Calculated properties

MACE-MPA-0 (machine-learned potential) predicts that monoclinic PtPd₃Zr₄Ge₄ [No. 6] has a GH of 76.06 GPa, a Young's modulus (Voigt–Reuss–Hill average) of 196.2 GPa, a maximum zone-centre phonon frequency ω_max of the modelled cell of 232.3 1/cm, a formation energy referenced to the Pnma phases of ZrPtGe and ZrPdGe of -2.248 meV atom⁻¹, a VRH Poisson's ratio of 0.290 and an isotropic aggregate VP of 5.253 km s⁻¹.

SevenNet-l3i5+D3(BJ) (machine-learned potential) predicts that triclinic Si₂Sb₂Te₃S₃ [No. 1] has a GH of 10.78 GPa, a Young's modulus (Voigt–Reuss–Hill average) of 28.16 GPa, a maximum zone-centre phonon frequency ω_max of the modelled cell of 535.4 1/cm, a formation energy referenced to the R3̄ phases of SiSbTe₃ and SiSbS₃ of 17.92 meV atom⁻¹ and a VRH Poisson's ratio of 0.306.

MACE-MPA-0 (machine-learned potential) predicts that monoclinic Sn₄Au₂Sr₃ [No. 12] has a GH of 19.66 GPa, a Young's modulus (Voigt–Reuss–Hill average) of 50.67 GPa, a VRH Poisson's ratio of 0.289, an isotropic aggregate VP of 3.049 km s⁻¹, a transverse elastic wave velocity in the polycrystal of 1.662 km s⁻¹ and an elastic Debye temperature θD of 178.9 K.

DFT (PBEsol) predicts that orthorhombic HfBaS₃ [No. 63] has a GH of 23.82 GPa, a Young's modulus (Voigt–Reuss–Hill average) of 62.97 GPa, a VRH Poisson's ratio of 0.322, an isotropic aggregate VP of 4.102 km s⁻¹ and a transverse elastic wave velocity in the polycrystal of 2.104 km s⁻¹.

PET-MAD-S 1.6 (machine-learned potential) gives orthorhombic Pb₃Sn₂STe₄ [No. 44] a GH of 16.36 GPa, a Young's modulus (Voigt–Reuss–Hill average) of 42.14 GPa, a maximum zone-centre phonon frequency ω_max of the modelled cell of 171.4 1/cm, a VRH Poisson's ratio of 0.288, an isotropic aggregate VP of 2.787 km s⁻¹ and a transverse elastic wave velocity in the polycrystal of 1.520 km s⁻¹.

MACE-MPA-0 (machine-learned potential) predicts that La2Zn6SiGe [Amm2] has a GH of 42.58 GPa, a Young's modulus (Voigt–Reuss–Hill average) of 107.4 GPa, a maximum zone-centre phonon frequency ω_max of the modelled cell of 312.1 1/cm, a formation energy referenced to the I4mm phases of LaZn₃Si and LaZn₃Ge of -0.006 meV atom⁻¹, a VRH Poisson's ratio of 0.261 and an isotropic aggregate VP of 4.489 km s⁻¹.

MACE-MPA-0 (machine-learned potential) predicts that monoclinic Cu₇InO₄ [No. 12] has a GH of 8.01 GPa, a Young's modulus (Voigt–Reuss–Hill average) of 23.08 GPa and a VRH Poisson's ratio of 0.441.

DFT (PBEsol) gives Ba6ZrO8 [Fm-3m] a GH of 41.94 GPa, a Young's modulus (Voigt–Reuss–Hill average) of 107.4 GPa, an elastic modulus C11 of 141.1 GPa, an elastic modulus C12 of 51.83 GPa, an elastic modulus C44 of 40.22 GPa and a VRH Poisson's ratio of 0.281.